We ran MACE-MPA-0 (machine-learned potential) on LaAgZn2 (R3m) and found that its bulk modulus is 58 GPa.
We ran PBEsol on Cs2LiAgThO4 (Cm, #8) and found that its bulk modulus is 48 GPa.
We ran PET-OMat-S (machine-learned potential) on Ba2Sr2Cu (P4/mmm) and found that its bulk modulus is 13 GPa.
We ran PBEsol on Lu3Pd6Ag2Au (C2/m, #12) and found that its bulk modulus is 147 GPa.
We ran PET-OMat-S (machine-learned potential) on Ba2WMoO8 (I-4, #82) and found that its bulk modulus is 54 GPa.
We ran PET-MAD-S 1.6 (machine-learned potential) on WV2C3 (Cm, #8) and found that its bulk modulus is 273 GPa.
When Na2TlNbO4 (I-42m, #121) is calculated with GAM, the bulk modulus is 37 GPa.
When Mg4CdO5 (I4/m) is calculated with PBEsol, the bulk modulus is 155 GPa.
When Cr3MnGa2 (P4mm) is calculated with PBEsol, the bulk modulus is 216 GPa.
When IrNi2MgB (P4/mmm, #123) is calculated with PBEsol, the bulk modulus is 190 GPa.
When InAlSe2 (C2/c, #15) is calculated with SG4, the bulk modulus is 32 GPa.
We ran LDA on BaPb3Se4 (Cmmm, #65) and found that its bulk modulus is 54 GPa.
When Cu5PdSn2 (I4/mmm, #139) is calculated with PET-OMAD-S (machine-learned potential), the bulk modulus is 126 GPa.
When Ta4CSb2P (P-3m1, #164) is calculated with PBEsol, the bulk modulus is 171 GPa.
When Hf2LiIn (P4/mmm, #123) is calculated with PET-OMat-S (machine-learned potential), the bulk modulus is 79 GPa.
When LaRu2GeSi (I4mm, #107) is calculated with PBEsol, the bulk modulus is 134 GPa.
When Dy2Ni2Te (P-6m2, #187) is calculated with PET-OMat-S (machine-learned potential), the bulk modulus is 78 GPa.
When LiLuOS (P4/nmm, #129) is calculated with PBEsol, the bulk modulus is 79 GPa.
When Pt2MgGa (P4/mmm) is calculated with r2SCAN, the bulk modulus is 160 GPa.
We ran HSE06 on SrAu2GaSn (I-4m2, #119) and found that its bulk modulus is 67 GPa.
We ran PBEsol on zinc-blende gallium antimonide (at 1 GPa) and found that its bulk modulus is 57 GPa. In the lab, GaSb (zincblende, F-43m) at ambient pressure shows a bulk modulus of 57.8 GPa.
When BaPt3Ni2 (P6/mmm, #191) is calculated with PBEsol, the bulk modulus is 163 GPa.
We ran HSE06 on Zn2Cd2STe3 (C2, #5) and found that its bulk modulus is 48 GPa.
When Y2Cu2GeSn (P-6m2) is calculated with SevenNet-l3i5 (machine-learned potential), the bulk modulus is 79 GPa.